Calculated properties

Mg2GeSiN4 (space group I-4), neutral Mg vacancy (site 2 of 2), 40-atom cell
functional: PBE
total spin moment m_s of the cell: 2 μB
maximum site-projected spin moment: 0.346 μB

WMo3S8 (space group Pmm2), neutral Mo-on-S antisite (site 3 of 4), 24-atom cell
functional: r2SCAN+rVV10
total spin moment m_s of the cell: 2 μB
maximum site-projected spin moment: 1.882 μB

tungsten sulfoselenide (WSeS) (space group P-1, #2), Bi dopant on a Se site (Bi(Se)) (site 1 of 2), 1 out of 8
functional: rev-vdW-DF2
remark: doubtful: the moment doesn't fit the electron count, so bands are partly filled on this k-mesh
total spin moment m_s of the cell: 0.725 μB
maximum site-projected spin moment: 0.153 μB

hexagonal gadolinium oxide (space group P-3m1, #164), neutral interstitial H (H(i)), 30 atoms per supercell
functional: PBEsol
total spin moment m_s of the cell: 83 μB
maximum site-projected spin moment: 6.722 μB

SnGeSiN4 (space group Pm, #6), Bi dopant on a Ge site (Bi(Ge)) (site 2 of 2), 1 out of 4
functional: PBE
remark: doubtful: the moment doesn't fit the electron count, so bands are partly filled on this k-mesh
total spin moment m_s of the cell: 0.542 μB
maximum site-projected spin moment: 0.110 μB

ordered Ga0.5Al0.5P (space group R3m, #160), neutral antisite Ga on the P sublattice (Ga(P)) (next to 1 Al and 3 Ga), 28 atoms per supercell
functional: PBEsol
remark: doubtful: the moment doesn't fit the electron count, so bands are partly filled on this k-mesh
total spin moment m_s of the cell: 1.675 μB
maximum site-projected spin moment: 0.191 μB

Fe2TeO6 (space group P42/mnm), neutral F interstitial, 36-atom cell
functional: HSE06
remark: not the ground state
total spin moment m_s of the cell: 33 μB
maximum site-projected spin moment: 4.089 μB

GaAl5N6 (space group P3m1, #156), neutral vacancy on the Ga sublattice (V(Ga)), 48 atoms per supercell
functional: PBEsol
remark: doubtful: the moment doesn't fit the electron count, so bands are partly filled on this k-mesh
total spin moment m_s of the cell: 1.43 μB
maximum site-projected spin moment: 0.301 μB

HfZrCrN3 (space group P3m1), Al substituting for Cr, 1 in 6
functional: PBE
remark: doubtful
total spin moment m_s of the cell: 2.609 μB

NaSnP (space group P6_3mc, #186), neutral P interstitial (P(i)), 24 atoms per supercell
functional: PBE+D3
remark: doubtful: the moment doesn't fit the electron count, so bands are partly filled on this k-mesh
total spin moment m_s of the cell: 0.660 μB
maximum site-projected spin moment: 0.246 μB

InAl3AsSb3 (space group R3m), Hg substituting for In, 1 in 4
functional: HSE06
remark: doubtful
total spin moment m_s of the cell: 0.000 μB
maximum site-projected spin moment: 0.000 μB

Na3GdBr6 (space group R3, #146), neutral vacancy on the Na sublattice (V(Na)) (site 2 of 3), 30 atoms per supercell
functional: PBE
remark: doubtful
total spin moment m_s of the cell: 21 μB
maximum site-projected spin moment: 6.764 μB